Simulation summary

We ran SevenNet-l3i5 (machine-learned potential) on trigonal BaLaNi2Bi2 [P-3m1] and found that its mean atomic volume is 27 Å³ per atom.
When tetragonal Ti3WAu2 [P4/mmm] is calculated with TM, the N(E) within ~0.2 eV of E_F is 0.938 states/eV per atom and the spin polarization around the Fermi energy is 6.43 %.
We ran SOGGA11 on trigonal Na2RhO2F [P-3m1] (remark: without LO-TO splitting) and found that its highest phonon wavenumber at q = 0 (without LO–TO splitting) is 490 cm-1.
We ran PBEsol on Nb6Pt3Cu2Ni [C2/m] and found that its formation energy from the elements is -0.4 eV atom⁻¹.